Relaxed structures from a DFT study of SiH3SiH2SiH2 adsorbed on Si-terminated tetragonal MoSi2(112) precovered with 5.6 I per nm²

They can include metastable forms and reference structures, such as a clean host or a free molecule. Learned potentials proposed many of the starting structures, and made any amorphous part.

A slab (H7I7Mo24Si63), relaxed in rev-vdW-DF2 with the first 48 atoms held:
101
Lattice="12.8556 0 0 -3.222 9.6417 0 0 0 27.5" pbc="T T F"
Si 3.178 3.18 6
Si 9.606 3.18 6
Si -0.039 6.394 6
Si 6.389 6.394 6
Si 3.172 9.608 6
Si 9.6 9.608 6
Si 5.609 2.397 6.673
Si 12.036 2.397 6.673
Si 2.392 5.611 6.673
Si 8.82 5.611 6.673
Si -0.825 8.825 6.673
Si 5.603 8.825 6.673
Mo 1.581 1.583 7.321
Mo 8.009 1.583 7.321
Mo 4.793 4.797 7.321
Mo 11.22 4.797 7.321
Mo 1.576 8.011 7.321
Mo 8.004 8.011 7.321
Si 3.982 0.769 7.968
Si 10.41 0.769 7.968
Si 0.765 3.983 7.968
Si 7.193 3.983 7.968
Si 3.977 7.197 7.968
Si 10.404 7.197 7.968
Si 3.196 3.199 8.641
Si 9.624 3.199 8.641
Si -0.02 6.413 8.641
Si 6.407 6.413 8.641
Si 3.191 9.627 8.641
Si 9.619 9.627 8.641
Mo 5.597 2.385 9.289
Mo 12.024 2.385 9.289
Mo 2.38 5.599 9.289
Mo 8.808 5.599 9.289
Mo -0.836 8.813 9.289
Mo 5.591 8.813 9.289
Si 1.57 1.571 9.937
Si 7.997 1.571 9.937
Si 4.781 4.785 9.937
Si 11.209 4.785 9.937
Si 1.564 7.999 9.937
Si 7.992 7.999 9.937
Si 4 0.787 10.609
Si 10.428 0.787 10.609
Si 0.784 4.001 10.609
Si 7.212 4.001 10.609
Si 3.995 7.215 10.609
Si 10.423 7.215 10.609
Mo 3.181 9.623 11.228
Mo 9.616 9.636 11.245
Mo 3.2 3.199 11.271
Mo 9.606 3.204 11.261
Mo -0.003 6.405 11.315
Mo 6.409 6.38 11.273
Si -0.799 2.409 11.861
Si 5.559 2.421 11.856
Si 8.819 5.603 11.861
Si 5.567 8.841 11.886
Si -0.836 8.851 11.875
Si 2.391 5.593 11.992
Si 8.107 1.536 12.615
Si 4.868 4.758 12.631
Si 1.66 8.064 12.627
Si 1.577 1.583 12.692
Si 7.983 8.009 12.712
Si 11.237 4.813 12.76
Mo 3.983 0.798 13.146
Mo 10.457 0.796 13.117
Mo 10.377 7.246 13.086
Mo 0.782 3.929 13.174
Mo 4.061 7.213 13.153
Mo 7.279 4.019 13.262
Si 9.674 3.152 13.826
Si 6.442 6.365 13.85
Si -0.186 6.871 13.821
Si 9.565 9.572 13.824
Si 3.16 3.092 13.911
Si 6.179 1.686 14.049
Si 12.065 2.361 14.468
Si 9.1 5.596 14.454
Si 5.963 8.679 14.476
Si 2.931 9.022 14.485
Si -1.005 9.145 14.586
Si 3.514 5.357 14.702
I 0.635 5.369 15.694
I 6.928 3.073 16.04
H 2.108 2.659 16.25
I 2.292 8.848 16.911
Si -1.403 9.29 16.924
I 11.692 2.377 16.979
I 9.272 5.765 16.954
I 6.242 8.697 16.955
H -2.883 9.137 17.083
I 4.121 5.288 17.153
Si 2.517 1.838 17.445
H 4.009 1.876 17.486
H -0.736 8.218 17.727
H 1.129 4.166 19.163
Si 1.665 2.796 19.419
H 0.58 1.956 20.009
H 2.772 2.899 20.42

A slab (H7I7Mo24Si63), relaxed in rev-vdW-DF2 with the first 48 atoms held:
101
Lattice="12.8556 0 0 -3.222 9.6417 0 0 0 27.5" pbc="T T F"
Si 3.178 3.18 6
Si 9.606 3.18 6
Si -0.039 6.394 6
Si 6.389 6.394 6
Si 3.172 9.608 6
Si 9.6 9.608 6
Si 5.609 2.397 6.673
Si 12.036 2.397 6.673
Si 2.392 5.611 6.673
Si 8.82 5.611 6.673
Si -0.825 8.825 6.673
Si 5.603 8.825 6.673
Mo 1.581 1.583 7.321
Mo 8.009 1.583 7.321
Mo 4.793 4.797 7.321
Mo 11.22 4.797 7.321
Mo 1.576 8.011 7.321
Mo 8.004 8.011 7.321
Si 3.982 0.769 7.968
Si 10.41 0.769 7.968
Si 0.765 3.983 7.968
Si 7.193 3.983 7.968
Si 3.977 7.197 7.968
Si 10.404 7.197 7.968
Si 3.196 3.199 8.641
Si 9.624 3.199 8.641
Si -0.02 6.413 8.641
Si 6.407 6.413 8.641
Si 3.191 9.627 8.641
Si 9.619 9.627 8.641
Mo 5.597 2.385 9.289
Mo 12.024 2.385 9.289
Mo 2.38 5.599 9.289
Mo 8.808 5.599 9.289
Mo -0.836 8.813 9.289
Mo 5.591 8.813 9.289
Si 1.57 1.571 9.937
Si 7.997 1.571 9.937
Si 4.781 4.785 9.937
Si 11.209 4.785 9.937
Si 1.564 7.999 9.937
Si 7.992 7.999 9.937
Si 4 0.787 10.609
Si 10.428 0.787 10.609
Si 0.784 4.001 10.609
Si 7.212 4.001 10.609
Si 3.995 7.215 10.609
Si 10.423 7.215 10.609
Mo 6.41 6.387 11.237
Mo 3.187 9.622 11.233
Mo 12.82 0 11.278
Mo 3.178 3.195 11.265
Mo 9.607 3.168 11.263
Mo 0 6.391 11.271
Si 12.008 2.45 11.825
Si 5.566 2.431 11.85
Si 2.4 5.612 11.883
Si 8.834 5.589 11.854
Si -0.811 8.821 11.865
Si 5.566 8.828 11.879
Si 8.113 1.525 12.632
Si 1.637 8.023 12.634
Si 1.646 1.552 12.678
Si 4.794 4.773 12.706
Si 8.007 7.979 12.681
Si 11.245 4.772 12.821
Mo -2.409 7.208 13.092
Mo 4.045 7.22 13.143
Mo 4.011 0.762 13.153
Mo 7.256 4.038 13.233
Mo 10.455 0.786 13.281
Mo 0.827 4.045 13.256
Si 6.447 6.323 13.771
Si 0.014 6.417 13.844
Si 3.244 3.063 13.893
Si 9.625 3.178 13.907
Si 9.64 9.373 13.904
Si 6.186 1.75 14.053
Si -0.369 1.982 14.16
Si 9.159 5.554 14.438
Si 5.971 8.515 14.442
Si 2.889 5.398 14.48
Si -0.633 8.712 14.482
Si 2.918 9.09 14.478
Si 9.73 1.394 15.734
H 9.493 2.984 15.676
H 8.295 1.079 16.036
I 6.368 3.483 15.956
I 0.178 3.463 16.09
I 9.424 5.57 16.934
I 6.28 7.858 16.874
I -1.258 8.993 16.917
I 3.041 5.339 17.011
I 2.546 9.181 16.974
H 12.023 0.555 17.845
Si 10.761 1.357 17.903
H 9.759 0.613 18.732
H -0.858 4.311 18.865
Si 11.087 3.219 19.317
H 9.768 3.803 19.7
H 11.69 2.596 20.54

A slab (H7I7Mo24Si63), relaxed in rev-vdW-DF2 with the first 48 atoms held:
101
Lattice="12.8556 0 0 -3.222 9.6417 0 0 0 27.5" pbc="T T F"
Si 3.178 3.18 6
Si 9.606 3.18 6
Si -0.039 6.394 6
Si 6.389 6.394 6
Si 3.172 9.608 6
Si 9.6 9.608 6
Si 5.609 2.397 6.673
Si 12.036 2.397 6.673
Si 2.392 5.611 6.673
Si 8.82 5.611 6.673
Si -0.825 8.825 6.673
Si 5.603 8.825 6.673
Mo 1.581 1.583 7.321
Mo 8.009 1.583 7.321
Mo 4.793 4.797 7.321
Mo 11.22 4.797 7.321
Mo 1.576 8.011 7.321
Mo 8.004 8.011 7.321
Si 3.982 0.769 7.968
Si 10.41 0.769 7.968
Si 0.765 3.983 7.968
Si 7.193 3.983 7.968
Si 3.977 7.197 7.968
Si 10.404 7.197 7.968
Si 3.196 3.199 8.641
Si 9.624 3.199 8.641
Si -0.02 6.413 8.641
Si 6.407 6.413 8.641
Si 3.191 9.627 8.641
Si 9.619 9.627 8.641
Mo 5.597 2.385 9.289
Mo 12.024 2.385 9.289
Mo 2.38 5.599 9.289
Mo 8.808 5.599 9.289
Mo -0.836 8.813 9.289
Mo 5.591 8.813 9.289
Si 1.57 1.571 9.937
Si 7.997 1.571 9.937
Si 4.781 4.785 9.937
Si 11.209 4.785 9.937
Si 1.564 7.999 9.937
Si 7.992 7.999 9.937
Si 4 0.787 10.609
Si 10.428 0.787 10.609
Si 0.784 4.001 10.609
Si 7.212 4.001 10.609
Si 3.995 7.215 10.609
Si 10.423 7.215 10.609
Mo -0.03 6.409 11.228
Mo 6.405 6.422 11.246
Mo 3.198 3.167 11.274
Mo 9.641 3.189 11.318
Mo 3.173 9.632 11.261
Mo 9.623 9.627 11.271
Si 5.609 2.389 11.86
Si 2.356 5.628 11.885
Si 8.806 5.638 11.875
Si -0.873 8.849 11.851
Si 5.623 8.837 11.863
Si 12.033 2.378 11.996
Si 1.657 1.547 12.628
Si -1.553 4.847 12.622
Si 1.672 7.965 12.617
Si 4.771 4.796 12.711
Si 8 8.009 12.694
Si 8.027 1.6 12.764
Mo 7.164 4.033 13.087
Mo 4.023 7.225 13.117
Mo 10.408 7.227 13.14
Mo 10.429 0.709 13.179
Mo 0.849 4.001 13.155
Mo 4.066 0.807 13.262
Si 9.457 3.678 13.827
Si 6.349 6.36 13.825
Si 3.238 9.582 13.824
Si 3.23 3.155 13.851
Si 9.592 9.525 13.901
Si -0.261 8.134 14.049
Si 5.875 2.394 14.455
Si 2.747 5.472 14.476
Si -0.282 5.829 14.459
Si 5.622 8.795 14.476
Si 8.628 5.948 14.592
Si 0.317 2.147 14.712
I 10.286 2.155 15.685
I 0.479 9.513 16.044
H -2.84 8.586 16.428
I -0.942 5.669 16.898
I 6.026 2.579 16.953
I 3.001 5.506 16.957
Si 8.323 6.027 16.954
I 5.221 8.828 16.969
I 0.903 2.093 17.17
H 6.839 6.005 17.162
H 8.897 4.823 17.631
Si 9.273 8.079 17.63
H 8.175 9.059 17.899
H -0.81 8.609 19.146
Si -2.149 8.044 19.497
H -1.956 6.655 20.013
H -2.739 8.873 20.593

A slab (H7I7Mo24Si63), relaxed in rev-vdW-DF2 with the first 48 atoms held:
101
Lattice="12.8556 0 0 -3.222 9.6417 0 0 0 27.5" pbc="T T F"
Si 3.178 3.18 6
Si 9.606 3.18 6
Si -0.039 6.394 6
Si 6.389 6.394 6
Si 3.172 9.608 6
Si 9.6 9.608 6
Si 5.609 2.397 6.673
Si 12.036 2.397 6.673
Si 2.392 5.611 6.673
Si 8.82 5.611 6.673
Si -0.825 8.825 6.673
Si 5.603 8.825 6.673
Mo 1.581 1.583 7.321
Mo 8.009 1.583 7.321
Mo 4.793 4.797 7.321
Mo 11.22 4.797 7.321
Mo 1.576 8.011 7.321
Mo 8.004 8.011 7.321
Si 3.982 0.769 7.968
Si 10.41 0.769 7.968
Si 0.765 3.983 7.968
Si 7.193 3.983 7.968
Si 3.977 7.197 7.968
Si 10.404 7.197 7.968
Si 3.196 3.199 8.641
Si 9.624 3.199 8.641
Si -0.02 6.413 8.641
Si 6.407 6.413 8.641
Si 3.191 9.627 8.641
Si 9.619 9.627 8.641
Mo 5.597 2.385 9.289
Mo 12.024 2.385 9.289
Mo 2.38 5.599 9.289
Mo 8.808 5.599 9.289
Mo -0.836 8.813 9.289
Mo 5.591 8.813 9.289
Si 1.57 1.571 9.937
Si 7.997 1.571 9.937
Si 4.781 4.785 9.937
Si 11.209 4.785 9.937
Si 1.564 7.999 9.937
Si 7.992 7.999 9.937
Si 4 0.787 10.609
Si 10.428 0.787 10.609
Si 0.784 4.001 10.609
Si 7.212 4.001 10.609
Si 3.995 7.215 10.609
Si 10.423 7.215 10.609
Mo 3.181 3.202 11.249
Mo 9.636 3.196 11.244
Mo -0.017 6.391 11.277
Mo 6.388 6.406 11.258
Mo 3.189 9.605 11.256
Mo 9.629 9.631 11.254
Si 5.591 2.389 11.913
Si 12.036 2.399 11.874
Si 8.838 5.606 11.852
Si 2.326 5.659 11.867
Si -0.804 8.831 11.875
Si 5.593 8.826 11.87
Si 1.617 1.618 12.608
Si 4.943 4.743 12.588
Si 11.224 4.773 12.719
Si 8.009 7.993 12.736
Si 8.013 1.576 12.75
Si 1.61 8.026 12.773
Mo 10.445 0.777 13.105
Mo 7.269 4.001 13.126
Mo 10.414 7.222 13.098
Mo 4.012 0.797 13.163
Mo 4.052 7.265 13.238
Mo 0.788 3.93 13.281
Si 9.643 3.118 13.838
Si 6.475 6.319 13.848
Si -0.137 6.622 13.826
Si 3.212 9.604 13.833
Si 9.632 9.557 13.821
Si 3.077 4.928 13.999
Si 9.048 5.509 14.44
Si -0.729 2.183 14.491
Si 5.902 2.264 14.526
Si 2.955 2.65 14.501
Si 5.998 8.694 14.46
Si -0.864 8.938 14.52
I 0.172 5.12 15.83
I 3.539 6.534 15.981
H 8.032 1.871 16.548
Si 6.548 1.958 16.792
I 9.046 5.451 16.949
I 11.86 1.983 16.992
I 2.904 2.706 17.03
I -0.909 8.564 17.008
I 6.273 8.582 16.965
H 6.073 0.594 17.212
H 5.87 4.842 18.095
Si 6.198 3.462 18.568
H 9.239 2.684 19.275
H 5.049 2.968 19.392
Si 8.121 3.419 19.939
H 8.591 4.798 20.273
H 7.792 2.714 21.216

A slab (I7Mo24Si60), relaxed in rev-vdW-DF2 with the first 48 atoms held:
91
Lattice="12.8556 0 0 -3.222 9.6417 0 0 0 27.5" pbc="T T F"
Si 3.178 3.18 6
Si 9.606 3.18 6
Si -0.039 6.394 6
Si 6.389 6.394 6
Si 3.172 9.608 6
Si 9.6 9.608 6
Si 5.609 2.397 6.673
Si 12.036 2.397 6.673
Si 2.392 5.611 6.673
Si 8.82 5.611 6.673
Si -0.825 8.825 6.673
Si 5.603 8.825 6.673
Mo 1.581 1.583 7.321
Mo 8.009 1.583 7.321
Mo 4.793 4.797 7.321
Mo 11.22 4.797 7.321
Mo 1.576 8.011 7.321
Mo 8.004 8.011 7.321
Si 3.982 0.769 7.968
Si 10.41 0.769 7.968
Si 0.765 3.983 7.968
Si 7.193 3.983 7.968
Si 3.977 7.197 7.968
Si 10.404 7.197 7.968
Si 3.196 3.199 8.641
Si 9.624 3.199 8.641
Si -0.02 6.413 8.641
Si 6.407 6.413 8.641
Si 3.191 9.627 8.641
Si 9.619 9.627 8.641
Mo 5.597 2.385 9.289
Mo 12.024 2.385 9.289
Mo 2.38 5.599 9.289
Mo 8.808 5.599 9.289
Mo -0.836 8.813 9.289
Mo 5.591 8.813 9.289
Si 1.57 1.571 9.937
Si 7.997 1.571 9.937
Si 4.781 4.785 9.937
Si 11.209 4.785 9.937
Si 1.564 7.999 9.937
Si 7.992 7.999 9.937
Si 4 0.787 10.609
Si 10.428 0.787 10.609
Si 0.784 4.001 10.609
Si 7.212 4.001 10.609
Si 3.995 7.215 10.609
Si 10.423 7.215 10.609
Mo 3.174 9.624 11.232
Mo 9.616 9.624 11.244
Mo 3.199 3.194 11.272
Mo 9.61 3.203 11.275
Mo -0.01 6.403 11.288
Mo 6.407 6.381 11.28
Si -0.81 8.834 11.84
Si 5.566 2.421 11.853
Si 12.049 2.408 11.862
Si 8.813 5.606 11.864
Si 5.563 8.839 11.894
Si 2.398 5.594 11.987
Si 8.112 1.533 12.618
Si 4.87 4.759 12.629
Si 1.642 8.048 12.647
Si 1.562 1.589 12.67
Si 11.233 4.796 12.742
Si 7.989 7.998 12.708
Mo 10.462 0.787 13.125
Mo 10.409 7.245 13.113
Mo 3.985 0.812 13.163
Mo 0.778 3.941 13.173
Mo 4.05 7.217 13.165
Mo 7.274 4.02 13.259
Si -0.137 6.685 13.791
Si 9.551 9.561 13.827
Si 3.164 3.117 13.883
Si 9.699 3.123 13.863
Si 6.441 6.362 13.86
Si 6.202 1.69 14.057
Si -0.964 9.055 14.31
Si 9.16 5.505 14.434
Si -0.652 2.252 14.469
Si 5.966 8.67 14.481
Si 2.893 9.026 14.503
Si 3.556 5.354 14.71
I 0.598 5.296 15.745
I 6.956 3.083 16.047
I 9.338 5.789 16.928
I 2.03 8.916 16.889
I -0.519 1.982 16.981
I 6.092 8.748 16.97
I 4.04 5.156 17.174
